compound & symmetry & case & method & EA [eV] \\
\hline
MgPb₂S₃(001) surface & Immm & thickness t = 12.2 Å & LDA & 3.66 \\